We ran LAK ΔSCF on r2SCAN geometries on an O atom (neighbours Ga at 1.99 Å (which has 5 O), In at 2.01 Å (4 O), Zn at 2.02 Å (4 O); 2.78 Å from the defect) at interstitial H (charge -1; as H on metal; nearest metals Zn at 1.6 Å, In at 2.5 Å, Zn at 2.7 Å, Zn at 3.0 Å and In at 3.1 Å) in amorphous InGaZnO4 of low density (4.75 g/cm³) (remark: not checked against measurements; a learned potential made the glass; usually not the lowest form at this charge; includes a lasting rearrangement of the glass; without the cell's charged background, about 0.2 eV higher per unit of positive charge) and found that its core-level O 1s binding-energy shift (relative to its element's mean in the defect-free film) is -1.06 eV.